| formula | space group | system | method | remark | formation energy [eV/atom] | experiment |
|---|---|---|---|---|---|---|
| WPd2Ag | P4/mmm | - | SevenNet-l3i5 (machine-learned potential) | - | -0.05 | - |
| CsRbH2Cl4 | I422 | - | vdW-DF-cx | - | -1.59 | - |
| Pt3Se5Te | R3 | 2D form, 1L nanosheet | rVV10 | - | -0.21 | - |
| PbCdSnS3 (lead cadmium tin sulfide) | P3m1 | - | r²SCAN+rVV10 | - | -0.66 | - |
| Ba-Ag-Sn compound Ba2AgSn2 | C2/m | - | OFR2 | doubtful: it includes the strain energy of another functional's geometry | -0.62 | - |
| Mg-Y-Sc compound MgY2Sc | P4/mmm | - | PET-MAD-S 1.6 (machine-learned potential) | - | -0.01 | - |
| Ni-Ag-Cu compound NiAg2Cu4 | R3m | - | r²SCAN+rVV10 | doubtful: it includes the strain energy of another functional's geometry | 0.15 | - |
| Ca-Cu-Pt-Au compound Ca6CuPtAu | P312 | - | r2SCAN meta-GGA | - | -0.44 | - |
| chalcopyrite CuInSe2 | I-42d | - | HSE06 hybrid DFT | - | -0.60 | formation enthalpy = -200 kJ/mol |
| Sn6CuAg5 | R-3 | - | r2SCAN meta-GGA | - | 0.09 | - |
| S3SeSnZn2 | Cm | - | SOGGA11 | - | -0.44 | - |
| Ag-Al-Ga compound Ag12AlGa5 | P-62m | - | GGA-PBEsol | - | -0.08 | - |
| Ti2GaN | R3m | - | DFT-LDA | doubtful: it includes the strain energy of another functional's geometry | -1.48 | - |
| Zr2Sn3MoSe12 (zirconium tin molybdenum selenide) | P312 | - | rev-vdW-DF2 | - | -0.62 | - |
| In2GaP2As | Cm | - | SCAN+rVV10 | doubtful: it includes the strain energy of another functional's geometry | -0.33 | - |
| Cs3H2F | I4/mmm | - | GGA-PBEsol | - | -1.03 | - |
| Cd2HgS2Te | I-4m2 | - | HSE06 hybrid DFT | - | -0.51 | - |
| MgHgZn4Te6 (magnesium mercury zinc telluride) | Cm | - | r²SCAN+D3(BJ) | - | -0.54 | - |
| Ge2Sb2Se5 | P-3m1 | sheet, 1 layer | r2SCAN meta-GGA | doubtful: it includes the strain energy of another functional's geometry | -0.21 | - |
| Co-Pd-Au-Ni compound Co2PdAu5Ni6 | C2 | - | GGA-PBEsol | - | 0.10 | - |
| S2SeSr8Te5 | Immm | - | GGA-PBEsol | - | -1.83 | - |
| NbVO5 (niobium vanadium oxide) | Pmn2_1 | - | r²SCAN+rVV10 | doubtful: it includes the strain energy of another functional's geometry | -2.71 | - |
| Y-Pd-Zn-Cd compound Y3Pd3Zn2Cd | Amm2 | - | r2SCAN meta-GGA | - | -0.76 | - |
| BaZn2InSn | P4/nmm | - | PET-OMAD-S (machine-learned potential) | - | -0.40 | - |